Calculated properties

formula & space group & system & theory & remark & result \\
\hline
TiGeO4 & Cmmm & +1.5% uniaxial strain along [001], other dimensions held & GGA-PBEsol & - & energy relative to the unstrained cell 3.252 meV/atom; uniaxial stress, positive in tension 7.450 GPa \\
Cu2ZnSnS4 & I-4 & -1.2% biaxial strain in the (001) plane & GGA-PBEsol & - & energy relative to the unstrained cell 1.537 meV/atom; mean in-plane stress, positive in tension -1.067 GPa \\
double perovskite tricalcium tungstate & - & -1.2% biaxial strain in the (100) plane & r²SCAN & - & energy relative to the unstrained cell 2.885 meV/atom; mean in-plane stress, positive in tension -3.039 GPa \\
Au & Fm-3m & +0.75% uniaxial strain along [111] & WC & doubtful: the k-mesh, or the interpolation on it, may be too coarse & energy relative to the unstrained cell 0.012 meV/atom; uniaxial stress, positive in tension 0.462 GPa \\
B$_{2}$PAs & I$\bar{4}$2d & -1.5% uniaxial strain along [110] & PBEsol+D3 & - & energy relative to the unstrained cell 3.345 meV/atom; uniaxial stress, positive in tension -5.476 GPa \\
InSbS3 & Cmc21 & +2.4% uniaxial strain along [010], other dimensions held & PET-OMat-S+D3(BJ) (machine-learned potential) & - & energy relative to the unstrained cell 1.623 meV/atom; uniaxial stress, positive in tension 0.833 GPa \\
Hg$_{3}$Zn$_{5}$S$_{5}$Se$_{3}$ & P3m1 & +2.4% biaxial strain in the (0001) plane & r²SCAN+rVV10 & - & energy relative to the unstrained cell 8.588 meV/atom; mean in-plane stress, positive in tension 2.465 GPa \\
3R-copper indium oxide & - & +2.4% shear strain between [0001] and [1-100] & r²SCAN & - & energy relative to the unstrained cell 0.462 meV/atom; shear stress 0.451 GPa \\
nickel stannate & R$\bar{3}$ & -2.25% uniaxial strain along [11-20], other dimensions held & rigid-ion Morse (force field) & - & energy relative to the unstrained cell 5.499 meV/atom; uniaxial stress, positive in tension -7.052 GPa \\
cubic cesium cadmium chloride & Pm$\bar{3}$m & +3% biaxial strain in the (001) plane & SevenNet-0+D3(BJ) (machine-learned potential) & - & energy relative to the unstrained cell 9.360 meV/atom; mean in-plane stress, positive in tension 1.609 GPa \\
YSeO$_{3}$F & P2$_{1}$/m & +1.5% uniaxial strain along [100], other dimensions held & PET-MAD-S 1.6 (machine-learned potential) & - & energy relative to the unstrained cell 1.808 meV/atom; uniaxial stress, positive in tension 2.237 GPa \\
Ga3AlN2P2 & Cm & +1.5% uniaxial strain along [010] & AM05 & - & energy relative to the unstrained cell 1.991 meV/atom; uniaxial stress, positive in tension 2.639 GPa \\
chalcopyrite magnesium silicon phosphide & - & +3% uniaxial strain along [100] & r²SCAN & - & energy relative to the unstrained cell 4.779 meV/atom; uniaxial stress, positive in tension 2.533 GPa \\
Mg$_{2}$ZnCdTe$_{4}$ & Pm & +1.2% biaxial strain in the (001) plane & GGA-PBEsol & - & energy relative to the unstrained cell 1.747 meV/atom; mean in-plane stress, positive in tension 0.725 GPa \\
InAl2P2As & P3m1 & +3% biaxial strain in the (10-10) plane & GGA-PBEsol & - & energy relative to the unstrained cell 17.59 meV/atom; mean in-plane stress, positive in tension 4.014 GPa \\
PbCd$_{3}$Se$_{3}$Te & Pmm2 & -1.5% biaxial strain in the (010) plane & optPBE-vdW & - & energy relative to the unstrained cell 2.087 meV/atom; mean in-plane stress, positive in tension -0.582 GPa \\